HSE06+D3 predicts that a two-dimensional (2D) nanosheet of MgPSe₃ in R-3 (2L) has a cleavage energy of 0.21 J/m2. DFT-r2SCAN gives the neutral V_Sn defect in Ti-Pd-Sn compound Ti₆PdSn in Pm-3 (supercell of 32 atoms) a density of states within about 0.4 eV of the Fermi level of 1.210 states/eV per atom. DFT-HSE06 predicts that Pb substituting for Ga (next to 8 Ga and 4 Mn) in Mn2Ga3 in P4/m (1 in 18) has a density of states within about 0.4 eV of the Fermi level of 0.365 states/eV per atom, a spin polarisation near the Fermi level of -28.22 %, a net spin moment of the cell of 45.25 μB and a largest spin moment on one atom of 4.085 μB. DFT-HSE06 gives the (110) surface of Mg-Y-Cu compound Mg₂Y₂Cu in Ibam (11.5-Å-thick slab) a work function of 3.37 eV. HISS gives a (101) surface slab of Sr-Ag-In compound Sr₂Ag₂In (~9 Å thick, indexed on the ordered crystal's axes, outermost Sr replaced by Ba) a density of states within about 0.2 eV of the Fermi level of 0.521 states/eV per atom. DFT-r2SCAN gives the (100) surface of Pt-Cu-Zn compound Pt₂CuZn in I4/mmm (7.9-Å-thick slab) a density of states within about 0.2 eV of the Fermi level of 0.437 states/eV per atom. DFT-HSE06 gives the neutral As_Al defect (site 3 of 6) in InAl₆P₄As₃ in R3m (42 atoms per supercell, pure elements as reference) a formation energy of 2.92 eV. DFT (LDA) gives Si substituting for As (site 2 of 2) in Cs2As3 in Fmmm (1 in 18) (remark: doubtful: the moment doesn't fit the electron count, so bands are partly filled on this k-mesh) a net spin moment of the cell of 0.576 μB and a largest spin moment on one atom of 0.197 μB. PET-OMAD-S (machine-learned potential) predicts that the (110) surface of Ba-Pt-Pd compound Ba₈Pt₃Pd₂ in C2/m (22.9-Å-thick slab) has a surface energy of 0.34 J/m2. DFT-PBEsol gives the Mn-Pt-Cu compound MnPtCu₂ in I4/mmm a volume of 12.8 Å³/atom. DFT-r2SCAN predicts that TaAlCo3Cu in R3m has a density of states within about 0.4 eV of the Fermi level of 0.603 states/eV per atom, a spin polarisation near the Fermi level of -41.91 % and a largest spin moment on one atom of 1.547 μB. DFT-PBEsol predicts that the neutral Sr_K defect in K₂SrNiN₆O₁₂ in Fm-3 (44 atoms per supercell, pure elements as reference) has a formation energy of -1.19 eV.